With transition-state theory on rev-vdW-DF2//r2SCAN+rVV10, we obtain for the reaction CHO2* + H2O → HCOOH + OH* at a full inhibitor layer of HCOOH (bound by HCOOH + OH* → CHO2* + H2O; 6.7 per nm²) on amorphous HfO2 with 6.7 OH per nm² (1.19 nm² cell, gas at 10 Pa) (remark: r2SCAN+rVV10 missed its lab check on layers' densities and losses; a higher saddle may lie on the way; an unconfirmed saddle; one patch of a glass that a learned potential made; with estimated vibrations) a kB T² d ln k/dT for the reaction from the adsorbed state at 250 °C of 1.24 eV, a decadic logarithm of the rate coefficient in s⁻¹ for reaction out of the adsorbed state at 250 °C of 3.4, a log10 of the backward rate constant (s⁻¹) at 250 °C of 7.6 and a log10 of the reactive sticking coefficient at 250 °C of -8.4. Calculations on the reaction O-H* + HfCl4 → O-HfCl3* + HCl at a full inhibitor layer of benzoic acid (bound by PhCOOH + OH* → C7H5O2* + H2O; 3.4 per nm²), less one molecule per cell, on amorphous SiO2 with 4.1 OH per 100 Å² of surface (10 Pa gas pressure, 1.45 nm² cell) with transition-state theory on r2SCAN+rVV10 (remark: not checked against measurements; one patch of a glass that a learned potential made; the slab has a lower form; with estimated vibrations) yield a kB T² d ln k/dT for the reaction from the adsorbed state at 250 °C of 1.10 eV, a lg(A/s⁻¹) for the forward reaction of the adsorbed reactant, T = 250 °C of 13.1, a decadic logarithm of the rate coefficient in s⁻¹ for reaction out of the adsorbed state at 250 °C of 2.5, a log10 of the backward rate constant (s⁻¹) at 250 °C of 12.2 and a log10 of the reactive sticking coefficient at 250 °C of -0.7. Calculations on the reaction Ru(tmm)(CO)3 → Ru(tmm)(CO)2* + CO* (Ru(tmm)(CO)3 = tricarbonyl(trimethylenemethane)ruthenium) at a full inhibitor layer of phenol (bound by phenol → C6H5O* + ½ H2; 2.5 per nm²) on bare ruthenium(0001) (10 Pa gas pressure, 1.57 nm² cell) with transition-state theory on r2SCAN+rVV10 (remark: not checked against measurements; from a constrained structure, not a true saddle; the inhibitors move aside, over an unknown barrier; the top may be a constrained point on the way into the layer; with estimated vibrations) yield a kB T² d ln k/dT for the reaction from the adsorbed state at 250 °C of 1.50 eV, a lg(A/s⁻¹) for the forward reaction of the adsorbed reactant, T = 250 °C of 12.1, a decadic logarithm of the rate coefficient in s⁻¹ for reaction out of the adsorbed state at 250 °C of -2.4, a log10 of the backward rate constant (s⁻¹) at 250 °C of -0.8 and a log10 of the forward rate per site in s⁻¹ at 250 °C, ignoring the reverse reaction of -10.8. Calculations on the reaction Ru(dmbd)(CO)3 → Ru(dmbd)(CO)2* + CO (Ru(dmbd)(CO)3 = tricarbonyl(2,3-dimethylbutadiene)ruthenium) on bare amorphous Al2O3 (1.11 nm² cell, gas at 10 Pa) with transition-state theory on r2SCAN+rVV10 (remark: this method missed its lab check on sticking probabilities; one patch of a glass that a learned potential made) yield a kB T² d ln k/dT for the reaction from the adsorbed state at 250 °C of 1.17 eV, a lg(A/s⁻¹) for the forward reaction of the adsorbed reactant, T = 250 °C of 13.6, a decadic logarithm of the rate coefficient in s⁻¹ for reaction out of the adsorbed state at 250 °C of 2.2, a log10 of the backward rate constant (s⁻¹) at 250 °C of 10.4 and a log10 of the reactive sticking coefficient at 250 °C of -6.2. Calculations on the reaction MoCl5 → MoCl4* + Cl* at a full inhibitor layer of butanoic acid (bound by nPrCOOH → C4H7O2* + ½ H2; 5.6 per nm²) on pristine (100) surface of TiN (10 Pa gas pressure, 1.78 nm² cell) with transition-state theory on optB88-vdW//r2SCAN+rVV10 (remark: not checked against measurements; an unconfirmed saddle; each molecule is taken to wait as the bound ion; the adsorbed precursor is ionized, so this holds only at about one per cell; with estimated vibrations) yield a kB T² d ln k/dT for the reaction from the adsorbed state at 400 °C of 2.28 eV, a decadic logarithm of the rate coefficient in s⁻¹ for reaction out of the adsorbed state at 400 °C of -6.3 and a log10 of the forward rate per site in s⁻¹ at 400 °C, ignoring the reverse reaction of -8.1. With transition-state theory on optB88-vdW//r2SCAN+rVV10, we obtain for the reaction C4H9S* + NH3 → BuSH + NH2* at a full inhibitor layer of butanethiol (bound by BuSH → C4H9S* + ½ H2; 6.1 per nm²) on bare tungsten(110) (10 Pa gas pressure, 1.48 nm² cell) (remark: r2SCAN+rVV10 missed its lab check on layers' densities and losses; includes a rearrangement of the surface) a kB T² d ln k/dT for the reaction from the adsorbed state at 250 °C of 1.21 eV and a decadic logarithm of the rate coefficient in s⁻¹ for reaction out of the adsorbed state at 250 °C of 1.5. Calculations on the reaction InMe3 → InMe2* + Me* (InMe3 = trimethylindium) at a full inhibitor layer of butanethiol (bound by BuSH → C4H9S* + ½ H2; 5.9 per nm²) on bare molybdenum(110) (10 Pa gas pressure, 1.54 nm² cell) with transition-state theory on optB88-vdW//r2SCAN+rVV10 (remark: not checked against measurements; from a constrained structure, not a true saddle; the inhibitors move aside, over an unknown barrier; the top may be a constrained point on the way into the layer; with estimated vibrations) yield a kB T² d ln k/dT for the reaction from the adsorbed state at 250 °C of 2.67 eV, a decadic logarithm of the rate coefficient in s⁻¹ for reaction out of the adsorbed state at 250 °C of -13.7, a log10 of the backward rate constant (s⁻¹) at 250 °C of 7.9 and a log10 of the forward rate per site in s⁻¹ at 250 °C, ignoring the reverse reaction of -21.6. Calculations on the reaction SiH2(NEt2)2 → C8H21N2Si* + H* (by C-H scission; SiH2(NEt2)2 = bis(diethylamino)silane) at a full inhibitor layer of aniline (bound by aniline → C6H6N* + ½ H2; 5.4 per nm²) on bare Cu(111) (1.48 nm² cell, gas at 10 Pa) with transition-state theory on rev-vdW-DF2//r2SCAN+rVV10 (remark: not checked against measurements; a surface atom is drawn up, over an unknown barrier; from a constrained structure, not a true saddle; with estimated vibrations) yield a kB T² d ln k/dT for the reaction from the adsorbed state at 250 °C of 2.47 eV, a decadic logarithm of the rate coefficient in s⁻¹ for reaction out of the adsorbed state at 250 °C of -11.6 and a log10 of the reactive sticking coefficient at 250 °C of -26.7. Calculations on the reaction MoO2(acac)* + H2 → MoHO2* + Hacac on hydroxylated monoclinic ZrO2(-111), with 4.5 bridging OH per nm², carrying the product of O-H* + MoO2(acac)2 → O-MoO2(acac)* + Hacac (1.33 nm² cell, gas at 10 Pa) with transition-state theory on r2SCAN+rVV10 (remark: not checked against measurements) yield a kB T² d ln k/dT for the reaction from the adsorbed state at 250 °C of 1.48 eV, a lg(A/s⁻¹) for the forward reaction of the adsorbed reactant, T = 250 °C of 11.5, a decadic logarithm of the rate coefficient in s⁻¹ for reaction out of the adsorbed state at 250 °C of -2.8, a log10 of the backward rate constant (s⁻¹) at 250 °C of 8.4, an Arrhenius activation energy for product desorption into the gas phase at 250 °C of 0.73 eV and a log10 of the pre-exponential factor for product desorption in s⁻¹ at 250 °C of 17.8. With transition-state theory on optB88-vdW//r2SCAN+rVV10, we obtain for the reaction Ru(EtCp)* + H2 → RuH(EtCp)* + H* (with that H on an atom that held the fragment) on β-Si3N4(0001) with 6.0 OH and 6.0 NH per nm², carrying the product of O-H* + Ru(EtCp)(NC4H4) → O-Ru(EtCp)* + pyrrole (10 Pa gas pressure, 1.50 nm² cell) (remark: not checked against measurements; the slab has a lower form) a kB T² d ln k/dT for the reaction from the adsorbed state at 250 °C of 1.06 eV, a decadic logarithm of the rate coefficient in s⁻¹ for reaction out of the adsorbed state at 250 °C of 2.6, a log10 of the backward rate constant (s⁻¹) at 250 °C of 8.7 and a log10 of the forward rate per site in s⁻¹ at 250 °C, ignoring the reverse reaction of -3.4. Calculations on the reaction Ru(C5H5)* + H2 → RuH* + CpH on amorphous WO3 with 4.1 OH per nm² (a model of tungsten's native oxide), carrying the product of O-H* + RuCp2 → O-Ru(C5H5)* + CpH (10 Pa gas pressure, 1.46 nm² cell) with transition-state theory on HSE06-D3(BJ)//r2SCAN+rVV10 (remark: not checked against measurements; its electronic state is in doubt; one patch of a glass that a learned potential made; the precursor's own reaction is doubtful; with estimated vibrations) yield a kB T² d ln k/dT for the reaction from the adsorbed state at 250 °C of 1.19 eV, a decadic logarithm of the rate coefficient in s⁻¹ for reaction out of the adsorbed state at 250 °C of -1.7, a log10 of the backward rate constant (s⁻¹) at 250 °C of 4.6, an Arrhenius activation energy for product desorption into the gas phase at 250 °C of 3.16 eV, a log10 of the desorption rate constant of the gaseous product in s⁻¹ at 250 °C of -12.3 and a log10 of the forward rate per site in s⁻¹ at 250 °C, ignoring the reverse reaction of -8.5.